When an O atom (bonded to 2 In, 1 Ga and 1 Zn; 2.89 Å from the defect) at an O vacancy holding one H (charge -1; as H on metal; the missing O was bonded to 3 In and 1 Zn; nearest metals Zn at 1.9 Å, In at 2.2 Å, In at 2.2 Å, In at 2.8 Å and Zn at 3.5 Å) in amorphous In-Ga-Zn oxide (In:Ga:Zn = 2:1:1) is calculated with r2SCAN (remark: not checked against measurements; a learned potential made the glass; it may ionize in a larger cell; metals trap two of the electrons, and in HSE06 such forms are almost never as stable as charge +1; without the cell's charged background, about 0.2 eV higher per unit of positive charge; with the core hole its sign may differ), the O 1s binding energy shift in the initial-state approximation, relative to the O mean in the pristine film is -0.27 eV and the initial-state O 1s core-level binding energy shift relative to the same atom in the defect-free structure is -0.14 eV. When a Pd interstitial defect in cubic InP (space group F-43m, #216) is calculated with HSE06 (remark: a lower state may be missing; less sure for a partly filled d or f shell; this method missed its lab check), the trap level E_t − E_v (+/0) is 0.14 eV and the trap depth E_c − E_t (+/0) is 1.27 eV. We ran ωB97M-V//ωB97X-D3(BJ) on gaseous InH(NMe2) (name: (dimethylamido)hydridoindium) and found that its E(cation//cation) − E(cation//neutral) is -1.21 eV and its E(anion, optimized) − E(anion, neutral geometry) is -0.46 eV. When thermal ALD of CoSi on Co/Si-terminated CoSi(100) using Co(acac)3 followed by SiH₃CH₃ (doses: 10 Pa for 2 s then 100 Pa for 10 s, with 5 s purges, acac: acetylacetonate) is calculated with a mean-field microkinetic model on RPBE//rev-vdW-DF2 (worse than guessing on published processes) (remark: this model missed its lab check; the model has no sink for the precursor's carbon, so any that stays limits growth; no growth of CoSi; that may be false, as this functional puts deposition too far uphill), the net number of Co atoms deposited per unit area per cycle at 400 °C is 0.00 atoms/nm² and the net number of Si atoms deposited per unit area per cycle at 400 °C is 0.00 atoms/nm².